DFT-r2SCAN predicts that Ta2Nb in P-3m1 has an electric field gradient (EFG) V$_{zz}$ at tantalum nuclei of -1.81 ×10²¹ V/m², a Ta quadrupolar asymmetry parameter η$_Q$ of 0.00, an absolute value of the nuclear quadrupole coupling constant of tantalum of 138 MHz, a highest Ta NQR frequency of 29.7 MHz, an electric field gradient (EFG) V$_{zz}$ at niobium nuclei of 1.12 ×10²¹ V/m² and a Nb quadrupolar asymmetry parameter η$_Q$ of 0.00.